Calculated properties

r2SCAN predicts that RuLuB2 (space group Pnma) has a centre of the filled Ru d states of -2.99 eV.